hexagonal GaN, iridium interstitial, charge 0, spin 1/2, about Cs symmetry, nucleus: Ga with 4 N at 1.91 to 1.96 Å, 4.28 Å from the atom with the most spin
functional: HSE06
⁶⁹Ga quadrupolar coupling constant C<sub>Q</sub>: 3.91 MHz
EFG asymmetry parameter η: 0.88
N↑ − N↓ in the atom's Voronoi cell: 0.000 electrons
integrated s spin density inside the atomic PAW sphere: -0.001 electrons
p contribution to the site's PAW-sphere spin magnetisation: -0.001 electrons
d-orbital spin population in the atom's PAW sphere: 0.001 electrons